Computed values

* gaseous YF3⁻, doublet, anion of: yttrium trifluoride: ωB97X-D3(BJ) distance from the yttrium centre to a ligand fluorine atom 2.047 angstrom, smallest ∠(F–Y–F) 109 deg, maximum F–Y–F valence angle 110 deg